Simulation summary

At the PET-OMat-S (machine-learned potential) level, ordered Hf0.5Zr0.5N [P63/mmc] (remark: without LO-TO splitting) shows an ω_max(Γ) of 555 1/cm.

According to PET-MAD-S 1.6 (machine-learned potential), Sn2Cu2Ca [C2/m] (on the lattice of SrCu2Sn2) (remark: without LO-TO splitting) has an ω_max(Γ) of 203 1/cm.

According to r²SCAN, AgCo2Ru [P3m1] (at 3 GPa) (remark: without LO-TO splitting) has an ω_max(Γ) of 309 1/cm.

At the PET-MAD-S 1.6 (machine-learned potential) level, ZnCuIrSr [R3m] (-0.5% uniaxial strain along [1-100]) (remark: without LO-TO splitting) shows an ω_max(Γ) of 240 1/cm.

At the GGA-PBEsol level, TaNi [Cmcm] (remark: without LO-TO splitting) shows an ω_max(Γ) of 293 1/cm.

According to LDA, ScNi4Cu [F-43m] (at 6 GPa) (remark: without LO-TO splitting) has an ω_max(Γ) of 453 1/cm.

At the HSE06+D3 level, AgH4MoNS4 [I-4] (remark: without LO-TO splitting) shows an ω_max(Γ) of 3410 1/cm.

At the GGA-PBEsol level, ordered Mg0.25Cd0.75Te [Pmm2] (+3.6% shear strain between [001] and [010]) (remark: without LO-TO splitting) shows an ω_max(Γ) of 251 1/cm.

At the SevenNet-0 (machine-learned potential) level, Nb4TiTaSi4 [P4/m] (+1% biaxial strain in the (001) plane) (remark: without LO-TO splitting) shows an ω_max(Γ) of 381 1/cm.

According to GAM, Ag4Al [Immm] (at 15 GPa) (remark: without LO-TO splitting) has an ω_max(Γ) of 290 1/cm.

At the r²SCAN level, ordered Mg0.6Cd0.4O [C2/m] (remark: without LO-TO splitting) shows an ω_max(Γ) of 554 1/cm.

According to r²SCAN, Ga2AgNaTe4 [I-4] (-1.5% biaxial strain in the (001) plane) (remark: without LO-TO splitting) has an ω_max(Γ) of 205 1/cm.

At the GGA-PBEsol level, PbIn2ZnCl6 [R3] (remark: without LO-TO splitting) shows an ω_max(Γ) of 271 1/cm.

At the GGA-PBEsol level, TaNb3V4Al4 [Pmm2] (-0.5% biaxial strain in the (001) plane) (remark: without LO-TO splitting) shows an ω_max(Γ) of 517 1/cm.

According to rVV10, MoW3S5Se3 [P3m1] (remark: without LO-TO splitting) has an ω_max(Γ) of 436 1/cm.

According to GGA-PBEsol, HgZn2SeTe2 [Imm2] (-0.5% uniaxial strain along [010]) (remark: without LO-TO splitting) has an ω_max(Γ) of 194 1/cm.